According to LDA, S replacing N (SN) in w-InN (site fraction 1/18) (remark: doubtful: it includes the strain energy of another functional's geometry) has a ΔE_sub of 0.04 eV.
At the PBEsol level, In replacing Ge (InGe) in CdGeP2 in #160 (site fraction 1/7) shows a ΔE_sub of -0.59 eV.
At the r2SCAN+rVV10 level, Zn replacing Al (ZnAl) (site 2 of 2) in Al2As6Ga5P in #8 (site fraction 1/6) (remark: doubtful: it includes the strain energy of another functional's geometry) shows a ΔE_sub of 1.25 eV.
At the PBEsol level, Sn substituting for In (site 1 of 2) in InGaP2 in R3m (1 in 8) shows a ΔE_sub of 0.95 eV.
According to MACE-MPA-0 (machine-learned potential), I replacing Se (ISe) in marcasite-type FeSe2 (site fraction 1/16) has a ΔE_sub of 1.49 eV.
At the PBE level, N substituting for O (next to 3 Mg and 2 Zn) in MgZnO2 in P-6m2 (1 in 16) shows a ΔE_sub of 5.20 eV.
According to PBE, In replacing Al (In_Al) in L21 AlMn2V (site fraction 1/8) (remark: doubtful) has a ΔE_sub of 1.93 eV.
According to PBE, B replacing C (BC) in CHfNW in #156 (site fraction 1/9) has a ΔE_sub of 1.00 eV.